First-principles data

Calculations on Nb2CCl2 MXene (space group P-3m1) with r2SCAN+rVV10 yield a volumetric mass density of 5.24 g cm⁻³, an E_compound − E_competing phases of -20 meV atom⁻¹, an energy of cohesion of 6.03 eV/atom and a density of states at the Fermi energy of 0.31 per eV per atom.

Calculations on Th2BaSb2S (space group P4/nmm) with r2SCAN+rVV10 yield a volumetric mass density of 7.60 g cm⁻³, an energy of cohesion of 5.45 eV/atom and a density of states at the Fermi energy of 0.534 per eV per atom.

With r²SCAN, we obtain for skutterudite Ir2Sn3S3 a volumetric mass density of 8.28 g cm⁻³, an E_compound − E_competing phases of -48 meV atom⁻¹ and an energy of cohesion of 4.67 eV/atom. Experiment gives IrSn1.5S1.5 (alloy, skutterudite-type) a density of 8.42 g/cm³ (298 K, X-ray diffraction).

With r2SCAN+rVV10, we obtain for Na3ScCl6 (space group R-3) a volumetric mass density of 2.24 g cm⁻³, an E_compound − E_competing phases of 15 meV atom⁻¹ and an energy of cohesion of 3.83 eV/atom.

Calculations on TaAgAl (space group P2/m) with r²SCAN yield a volumetric mass density of 10.41 g cm⁻³, an E_compound − E_competing phases of 79 meV atom⁻¹, an energy of cohesion of 4.95 eV/atom and a density of states at the Fermi energy of 0.42 per eV per atom.

Calculations on TiS (space group P4/nmm) with r2SCAN+rVV10 yield a volumetric mass density of 4.29 g cm⁻³, an E_compound − E_competing phases of 182 meV atom⁻¹, an energy of cohesion of 5.51 eV/atom and a density of states at the Fermi energy of 0.77 per eV per atom. In experiments on TiS (P63/mmc), the density is 4.46 g/cm³.

With r²SCAN, we obtain for Zr12Sn2RuTaO32 (space group I-42m) a volumetric mass density of 6.55 g cm⁻³, an E_compound − E_competing phases of 91 meV atom⁻¹ and an energy of cohesion of 6.98 eV/atom.

With r²SCAN, we obtain for Sc3SiTe2 (space group C2/m) a volumetric mass density of 4.84 g cm⁻³, an E_compound − E_competing phases of 3 meV atom⁻¹, an energy of cohesion of 4.75 eV/atom and a density of states at the Fermi energy of 0.43 per eV per atom.

With r²SCAN, we obtain for Sr23Si8TeO40 (space group P2) a volumetric mass density of 4.74 g cm⁻³, an E_compound − E_competing phases of 57 meV atom⁻¹ and an energy of cohesion of 5.83 eV/atom.

With GGA-PBEsol, we obtain for YBO3 (space group R-3c) a volumetric mass density of 4.18 g cm⁻³ and an E_compound − E_competing phases of 67 meV atom⁻¹.

Calculations on W2SiB2 (space group Pmmn) with r²SCAN yield a volumetric mass density of 12.96 g cm⁻³, an E_compound − E_competing phases of 146 meV atom⁻¹, an energy of cohesion of 6.80 eV/atom and a density of states at the Fermi energy of 0.33 per eV per atom.

With r2SCAN+rVV10, we obtain for KLiBa2Th4N3F13 (space group Cmmm) a volumetric mass density of 7.11 g cm⁻³, an E_compound − E_competing phases of -1 meV atom⁻¹ and an energy of cohesion of 6.16 eV/atom.

Calculations on AlTaO4 (aluminium tantalate) (space group Cmmm) with r²SCAN yield a volumetric mass density of 7.30 g cm⁻³, an E_compound − E_competing phases of 57 meV atom⁻¹ and an energy of cohesion of 6.95 eV/atom. Experiment gives AlTaO4 (alumotantite, Pbcn) a density of 7.47 g/cm³.

With r2SCAN+rVV10, we obtain for Li3TeF (space group Pm-3m) a volumetric mass density of 3.81 g cm⁻³, an E_compound − E_competing phases of 69 meV atom⁻¹ and an energy of cohesion of 3.57 eV/atom.

With r²SCAN, we obtain for Ta2HfScBa4O12 (space group R-3m) a volumetric mass density of 7.83 g cm⁻³, an E_compound − E_competing phases of 15 meV atom⁻¹, an energy of cohesion of 6.87 eV/atom and a density of states at the Fermi energy of 0.20 per eV per atom.

With r²SCAN, we obtain for ReW2Ca2KO12 (space group C2/c) a volumetric mass density of 5.71 g cm⁻³, an E_compound − E_competing phases of 18 meV atom⁻¹ and an energy of cohesion of 6.06 eV/atom.

With r2SCAN+rVV10, we obtain for Sn2CaTe4 (space group R-3m) a volumetric mass density of 5.83 g cm⁻³, an energy of cohesion of 3.37 eV/atom and a density of states at the Fermi energy of 0.624 per eV per atom.

With r²SCAN, we obtain for Hf3CO4 (space group R-3m) a volumetric mass density of 11.19 g cm⁻³, an E_compound − E_competing phases of 150 meV atom⁻¹ and an energy of cohesion of 7.73 eV/atom.

With r²SCAN, we obtain for WO2 (tungsten dioxide) (space group Pbcn) a volumetric mass density of 10.97 g cm⁻³, an energy of cohesion of 6.60 eV/atom and a density of states at the Fermi energy of 0.168 per eV per atom. Measurements on WO2 (MoO2 type, monoclinic, P21/c) find a density of 10.82 g/cm³ (X-ray). Measurements on WO2 (P21/c) find a cohesive energy of 6.71 eV per atom (heats of formation).

With r²SCAN, we obtain for BaMn3Co8Sn5 (space group P4/mmm) a volumetric mass density of 8.24 g cm⁻³, an E_compound − E_competing phases of 117 meV atom⁻¹, an energy of cohesion of 3.97 eV/atom and a density of states at the Fermi energy of 0.52 per eV per atom.

Calculations on delta-SnAu (space group P6_3/mmc) with r2SCAN+rVV10 yield a volumetric mass density of 11.59 g cm⁻³, an E_compound − E_competing phases of -42 meV atom⁻¹, an energy of cohesion of 3.78 eV/atom and a density of states at the Fermi energy of 0.32 per eV per atom. Experiment gives SnAu (P63/mmc) a density of 11.74 g/cm³ (δ, NiAs type).

With r²SCAN, we obtain for RhFe6NiSr8O24 (space group P4/mmm) a volumetric mass density of 5.82 g cm⁻³, an E_compound − E_competing phases of 15 meV atom⁻¹ and a density of states at the Fermi energy of 0.18 per eV per atom.

Calculations on Ba2Pb4O2H2S5 (space group C2) with vdW-DF3-opt2 yield a volumetric mass density of 6.30 g cm⁻³ and an E_compound − E_competing phases of 21 meV atom⁻¹.

With r²SCAN, we obtain for NbSnBaKO6 (space group P4/nmm) a volumetric mass density of 5.97 g cm⁻³ and an energy of cohesion of 5.60 eV/atom.

With r2SCAN+U, we obtain for Ge2VO6 (space group Cmmm) a volumetric mass density of 5.69 g cm⁻³ and an E_compound − E_competing phases of 0 meV atom⁻¹.

Calculations on W4Ba5O15 (space group P-3m1) with r²SCAN yield a volumetric mass density of 8.34 g cm⁻³, an E_compound − E_competing phases of 52 meV atom⁻¹, an energy of cohesion of 6.31 eV/atom and a density of states at the Fermi energy of 0.12 per eV per atom.

Calculations on NdP2 (space group P2_1/c) with r²SCAN yield a volumetric mass density of 5.26 g cm⁻³, an E_compound − E_competing phases of 19 meV atom⁻¹ and a density of states at the Fermi energy of 0.04 per eV per atom.

With r²SCAN, we obtain for MoB2O6 (space group C2) a volumetric mass density of 3.14 g cm⁻³, an E_compound − E_competing phases of 63 meV atom⁻¹ and an energy of cohesion of 6.17 eV/atom.

Calculations on CuNa2P (space group Cmcm) with r²SCAN yield a volumetric mass density of 3.02 g cm⁻³, an E_compound − E_competing phases of -38 meV atom⁻¹ and an energy of cohesion of 2.84 eV/atom.

Calculations on MnAgF6 (space group P-1) with r2SCAN+U yield a volumetric mass density of 4.53 g cm⁻³ and an E_compound − E_competing phases of -54 meV atom⁻¹.

Calculations on ordered Ga0.8Al0.2N (space group Cmc2_1) with r2SCAN+rVV10 yield a volumetric mass density of 5.62 g cm⁻³, an E_compound − E_competing phases of 2 meV atom⁻¹ and an energy of cohesion of 4.89 eV/atom.

With r²SCAN, we obtain for SrZnO2 (strontium zinc oxide) (space group P3_121) a volumetric mass density of 5.06 g cm⁻³, an E_compound − E_competing phases of 27 meV atom⁻¹ and an energy of cohesion of 4.53 eV/atom.